{"formula": "Al₄As₃Ga₃P₄", "sg": "R3m", "case": "As_Ga⁰ (site 1 of 3), 42-atom supercell, referenced to the pure elements", "xc": "PBEsol", "E_form [eV]": 2.2}
{"formula": "ordered Mg₀.₁₂₅Cd₀.₅Zn₀.₃₇₅S", "sg": "Pm", "xc": "HSE06", "theoretical largest gap near EF [eV]": 2.481, "theoretical electronic gap between occupied and empty levels [eV]": 2.481}
{"formula": "InAlAsSb", "sg": "Pm", "xc": "r²SCAN", "lattice parameter a [Å]": 7.502, "cell length b [Å]": 4.338, "cell parameter along the c axis [Å]": 10.62}
{"formula": "TiSiO4", "sg": "P-421m", "xc": "LDA", "theoretical smallest direct gap [eV]": 1.507}